{"compound": "the reaction SiH3OC(CH3)(CHC(CH3)(O))* → SiH2OC(CH3)(CHC(CH3)(O))* + H* on Mo(110)", "method": "rev-vdW-DF2", "remark": "it probably has a faster way to split", "Si-H distance in the transition state (breaking bond) [Å]": 1.99, "magnitude of the transition state's imaginary frequency (rigid slab) [cm-1]": 494, "net Bader charge on the adsorbate in the transition state [e]": -1.71, "zero-point correction to the forward barrier [eV]": -0.05}
{"compound": "amorphous InGaZnO_x (In/Ga/Zn molar ratio 1/1/2)", "system": "Zn atom (bonded to 4 O; to 5 O without the defect; 2.38 Å from the defect) at an O vacancy (charge +2; the missing O was bonded to 1 In, 1 Ga and 2 Zn; nearest metals Zn at 2.4 Å, Zn at 2.4 Å, Ga at 2.6 Å, Zn at 3.3 Å and Ga at 3.4 Å)", "method": "LAK on r²SCAN geometries", "remark": "such values missed their lab check; a learned potential made the glass; includes a lasting rearrangement of the glass", "quadrupole coupling C_Q of ⁶⁷Zn [MHz]": -23.2}
{"compound": "intermediate of the gas-phase ligand exchange Al(CH3CH(CH3)O)(CH3)2 + AlH3 → AlH(CH3CH(CH3)O)(CH3) + AlH2(CH3)", "system": "spin multiplicity 1, containing both the breaking and the forming bonds", "method": "ωB97M-V//ωB97X-D3(BJ)", "remark": "not checked against measurements", "enthalpy at 298 K relative to the separated reactants [kJ/mol]": -102.2}
{"compound": "3C-SiC (F-43m) with Te on 6.25% of the C sites (3.0×10²¹ cm⁻³)", "system": "periodic array of neutral dopants, at the undoped r2SCAN lattice, no spin-orbit coupling", "method": "LAK on r²SCAN geometries", "remark": "the same calculation in HSE06 missed its lab check", "calculated change in the band gap (undoped host with as many electrons in jellium) [eV]": -0.204, "optical effective mass (undoped host with as many electrons in jellium) [m_e]": 0.457, "unscreened plasma energy (undoped host with as many electrons in jellium) [eV]": 4.27}
{"compound": "HF-assisted hydrolysis of the Si–O bond in the SiO2 cluster model Si(OH)3-OSi(OH)3 in aqueous solution", "system": "3 additional explicit H₂O, etchant at 1 mol L⁻¹, associative reaction path", "method": "ωB97M-V/SMD//B3LYP-D4", "remark": "this method missed its lab check", "electronic energy of the reactant complex relative to the separated reactants [kJ/mol]": -64.5, "electronic energy of the first transition state relative to the separated reactants (Si-O forms and 2 H transfers) [kJ/mol]": 17.8, "electronic energy of the intermediate relative to the separated reactants (adduct) [kJ/mol]": -5.5, "electronic energy of the second transition state relative to the separated reactants (Si-O breaks and 2 H transfers) [kJ/mol]": 9.3, "electronic energy of the product complex relative to the separated reactants [kJ/mol]": -42.5}
{"compound": "amorphous InGaZnO_x (In/Ga/Zn molar ratio 1/2/1)", "system": "O atom (neighbours Ga at 1.94 Å (which has 5 O), Zn at 2.05 Å (4 O), Zn at 2.15 Å (4 O), In at 2.34 Å (6 O); 2.47 Å from the defect) at interstitial H (charge 0; as H on metal; nearest metals Zn at 1.7 Å, Ga at 2.5 Å, Ga at 2.8 Å, Ga at 2.9 Å and In at 2.9 Å)", "method": "r²SCAN", "remark": "a learned potential made the glass; this form is never the stable one in HSE06", "isotropic ¹⁷O hyperfine coupling [MHz]": -30.0, "principal ¹⁷O hyperfine value (smallest in size) [MHz]": -10.4, "principal ¹⁷O hyperfine value (middle in size) [MHz]": -10.6, "principal ¹⁷O hyperfine value (largest in size) [MHz]": -69.0}
{"compound": "Ru", "space_group": "No. 225", "system": "Sb_Ru at the (111) intrinsic stacking fault", "method": "r²SCAN (VASP)", "remark": "this method missed its lab check; the reference site may not be converged", "change in the fault energy per 1% of sites (estimated for a dilute random solution) [mJ/m²]": 39.0}
{"compound": "an isolated pair of neutral Sb and Ir atoms", "system": "lowest electronic state found, positive if the Ir end is positive", "method": "scalar-relativistic r²SCAN", "dipole moment (0.9 Å apart) [D]": -2.36, "dipole moment (1 Å apart) [D]": -1.66, "dipole moment (1.1 Å apart) [D]": -1.14, "dipole moment (1.2 Å apart) [D]": -0.72, "dipole moment (1.3 Å apart) [D]": -1.71, "dipole moment (1.4 Å apart) [D]": -1.22}